Calculated properties

Compound	Case	Method	Remark	Result
amorphous SiO2 with 4.1 OH per nm²	C atom (in a molecule with no bond to the surface; bonded to 2 H, N and C; one of 2 alike) of intact adsorbed SiMe3(NEt2), coverage 0.69 per nm²	r2SCAN ΔSCF on r2SCAN+rVV10 geometries	its lab check passed, but had no case like this; one small patch, and a learned potential made the glass; the surface is metastable, as it has a lower form; at best metastable, as a reacted form is lower	core-level C 1s binding energy (from the vacuum level of the adsorbate-free surface, calibrated to one measured line) 291.49 eV
fluorinated monoclinic HfO2(-111), with 18.3 F per nm²	C atom (bonded to 3 H and C) of intact adsorbed acetic acid, coverage 0.76 per nm²	HSE06 ΔSCF on r2SCAN+rVV10 geometries	its lab check passed, but had no case like this; the surface is metastable, as it has a lower form; a bond of the surface opens	core-level C 1s binding energy (from the vacuum level of the adsorbate-free surface, calibrated to one measured line) 291.98 eV
gaseous 1-methylcyclopentadiene (MeCpH)	C atom (bonded to H and 2 C; C-C 1.35 to 1.46 Å; the lower in binding energy of 2 such), isolated molecule	RPBE ΔSCF on r2SCAN+rVV10 geometries	-	core-level C 1s binding energy (from the vacuum level, calibrated to one measured line) 289.85 eV; core-level C 1s binding-energy shift (relative to C bonded to 4 H in gaseous CH4) -0.99 eV
hydroxylated α-Al2O3(0001), with 15.3 bridging OH per nm²	C atom (in C10H24MoN3; bonded to N and 3 C; one of 2 alike) of the adsorbed product of the step O-H* + Mo(NtBu)2(NMe2)2 → O-Mo(NtBu)2(NMe2)* + HNMe2, coverage 0.73 per nm²	r2SCAN ΔSCF on r2SCAN+rVV10 geometries	its lab check passed, but had no case like this; the product may have lower forms	core-level C 1s binding energy (from the vacuum level of the adsorbate-free surface, calibrated to one measured line) 290.50 eV
(111)-oriented TiN with O on every N site of the next growth layer and H attached to one of every three such O atoms	C atom (in C3H9Si; bonded to 3 H and Si; one of 3 alike) of the adsorbed product of the step O-H* + SiMe3(NMe2) → O-SiMe3* + HNMe2, coverage 1.08 per nm²	RPBE ΔSCF on r2SCAN+rVV10 geometries	its lab check passed, but had no case like this; an idealized termination; the product may have lower forms; the hole is probably overscreened in this small cell	core-level C 1s binding energy (from the Fermi level, calibrated to one measured line) 284.52 eV
(110) surface of molybdenum with a 2×1 superstructure of oxygen in threefold hollows at half-monolayer coverage	C atom (bonded to H and 2 C; C-C 1.39 to 1.46 Å) of intact adsorbed MgCp2, coverage 0.89 per nm²	RPBE ΔSCF on r2SCAN+rVV10 geometries	its lab check passed, but had no case like this; partly dissociated, with a bond stretched by over 18%	core-level C 1s binding energy (from the Fermi level, calibrated to one measured line) 283.93 eV
dimerized Si(100) (2×1) fully covered by OH/H pairs, one per dimer, with the OH groups in line along one side of the row	C atom (in C12H33HfN4; bonded to 3 H and N; one of 4 alike) of reacted Hf(NEtMe)4 (turned into C12H33HfN4 (with H from the slab, on O)), coverage 0.42 per nm²	HSE06 ΔSCF on r2SCAN+rVV10 geometries	its lab check passed, but had no case like this; other products may be lower	core-level C 1s binding energy (from the vacuum level of the adsorbate-free surface, calibrated to one measured line) 289.50 eV
bare CoSi2(111), ending in a Si-Co-Si trilayer	C atom (in C3H9Si; bonded to 3 H and Si; one of 3 alike) of reacted SiHMe3 (split into C3H9Si (on Co) and H (on Co and Si)), coverage 0.91 per nm²	PBEsol ΔSCF on r2SCAN+rVV10 geometries	its lab check passed, but had no case like this; other products may be lower	core-level C 1s binding energy (from the Fermi level, calibrated to one measured line) 283.15 eV
pristine ruthenium (0001) substrate	C atom (in C11H13Hf; bonded to H, 2 C and Hf; one of 8 alike) of reacted HfCp2Me2 (split into C11H13Hf (on Ru) and CH3 (on Ru)), coverage 0.99 per nm²	r2SCAN ΔSCF on r2SCAN+rVV10 geometries	its lab check passed, but had no case like this; other products may be lower; a charge-transfer final state, so the main line may lie higher	core-level C 1s binding energy (from the Fermi level, calibrated to one measured line) 284.92 eV
pristine tungsten (110) substrate	C atom (in C6H15NSi; bonded to 3 H and C; one of 3 alike) of reacted SiH3(NiPr2) (split into C6H16NSi (on W) and H (on W)), coverage 0.88 per nm²	RPBE ΔSCF on r2SCAN+rVV10 geometries	its lab check passed, but had no case like this; other products may be lower; the hole is probably overscreened in this small cell; a charge-transfer final state, so the main line may lie higher	core-level C 1s binding energy (from the Fermi level, calibrated to one measured line) 285.24 eV
Ir(111)-(2×2) with 0.25 ML of O in fcc sites	C atom (bonded to 3 H and C; one of 3 alike) of intact adsorbed AlEt3, coverage 0.98 per nm²	r2SCAN ΔSCF on r2SCAN+rVV10 geometries	its lab check passed, but had no case like this; at best metastable, as a reacted form is lower	core-level C 1s binding energy (from the Fermi level, calibrated to one measured line) 283.31 eV
(0001)-oriented β-Si$_3$N$_4$ with surface concentrations of 6.0 × 10¹⁴ NH$_2$/cm² and 6.0 × 10¹⁴ NH/cm²	C atom (in C2H4O; bonded to H, O and C, and to N of the surface) of reacted MeCHO (turned into C2H6NO (with NH2 from the slab, on Si)), coverage 0.67 per nm²	PBEsol ΔSCF on r2SCAN+rVV10 geometries	its lab check passed, but had no case like this; other products may be lower	core-level C 1s binding energy (from the vacuum level of the adsorbate-free surface, calibrated to one measured line) 291.06 eV
gaseous ethyldimethylamine (NEtMe2)	C atom (bonded to 2 H, N and C), isolated molecule	PBEsol ΔSCF on r2SCAN+rVV10 geometries	-	core-level C 1s binding energy (from the vacuum level, calibrated to one measured line) 291.26 eV; core-level C 1s binding-energy shift (relative to C bonded to 4 H in gaseous CH4) 0.42 eV
clean RuAl(110) surface	C atom (in CO; bonded to O, and to 2 Ru and Al of the surface) of reacted Mo(CO)6 (split into C5MoO5 (on Al and Ru) and CO (on Al and Ru)), coverage 1.00 per nm²	RPBE ΔSCF on r2SCAN+rVV10 geometries	its lab check passed, but had no case like this; other products may be lower	core-level C 1s binding energy (from the Fermi level, calibrated to one measured line) 285.43 eV
structurally distorted (100)-oriented cubic TaN with a bare surface	C atom (bonded to 3 F and C; one of 2 alike) of intact adsorbed hexafluoroacetylacetone (enol), coverage 0.65 per nm²	r2SCAN ΔSCF on r2SCAN+rVV10 geometries	its lab check passed, but had no case like this; the thin slab distorts; the surface is metastable, as it has a lower form; the slab is probably too thin, so it may be 0.4 eV off	core-level C 1s binding energy (from the Fermi level, calibrated to one measured line) 292.35 eV
gaseous 1-ethylcyclopentadiene (EtCpH)	C atom (bonded to H and 2 C; C-C 1.35 to 1.46 Å; the higher in binding energy of 2 such), isolated molecule	RPBE ΔSCF on r2SCAN+rVV10 geometries	-	core-level C 1s binding energy (from the vacuum level, calibrated to one measured line) 290.00 eV; core-level C 1s binding-energy shift (relative to C bonded to 4 H in gaseous CH4) -0.84 eV